Computed values

When P substituting for Se (site 4 of 7) in TiSn3SSe7 (space group P3m1) (1 in 28) is calculated with r²SCAN+rVV10 (remark: doubtful: the moment doesn't fit the electron count, so bands are partly filled on this k-mesh), the net spin moment of the cell is 0.827 μB and the largest spin moment on one atom is 0.245 μB. We ran WC on gadolinium at the cadmium position in rocksalt cadmium(II) sulfide (space group Fm3̄m) (1 of 16 replaced) (remark: doubtful) and found that its net spin moment of the cell is 6.819 μB and its largest spin moment on one atom is 6.891 μB. When zinc at the germanium position in Mn₂PtGe (space group P4/mmm) (1 of 8 replaced) is calculated with PBEsol (remark: doubtful), the net spin moment of the cell is 40.95 μB. When cadmium at the vanadium position in NbVO₅ (space group Pnma) (1 of 4 replaced) is calculated with r²SCAN+D3(BJ)-ATM, the net spin moment of the cell is 3 μB and the largest spin moment on one atom is 1.067 μB. When a neutral hydrogen monovacancy in Fr₂PtH₄ (space group I4/mmm) (periodic cell with 28 atoms) is calculated with PBEsol, the net spin moment of the cell is 1 μB and the largest spin moment on one atom is 0.108 μB. When silver at the sodium position (site 1 of 2) in weberite-type Na₂Te₂O₇ (1 of 8 replaced) is calculated with PBEsol (remark: doubtful), the net spin moment of the cell is 0.111 μB and the largest spin moment on one atom is 0.060 μB. When gold at the titanium position in LiNbO3-type magnesium titanium trioxide (1 of 8 replaced) is calculated with r²SCAN-L, the net spin moment of the cell is 1 μB and the largest spin moment on one atom is 0.379 μB. We ran rMS-RPBEl on a neutral beryllium self-interstitial in NaLiBe₂As₂ (space group P3̄m1) (periodic cell with 54 atoms) (remark: doubtful: the moment doesn't fit the electron count, so bands are partly filled on this k-mesh) and found that its net spin moment of the cell is 0.749 μB and its largest spin moment on one atom is 0.157 μB.